Calculated properties

We ran PBEsol on rhombohedral zirconium nitride Zr3N in R-3c and found that its ΔHf is -1.02 eV per atom.